A gallium atom occupying a magnesium lattice site paired with hydrogen at an interstitial site in MgO (Fm-3m) (charge -1, spin 1/2, about C3v symmetry, nucleus: Mg with 6 O at 2.01 to 2.12 Å, 4.29 Å from the atom with the most spin, mean of 3 alike) was studied in PBEsol on HSE06 geometries (remark: this charge is never the stable one), where its ²⁵Mg quadrupolar coupling constant C_Q equals -4.25 MHz and its local spin population from Voronoi analysis equals 0.011 electrons.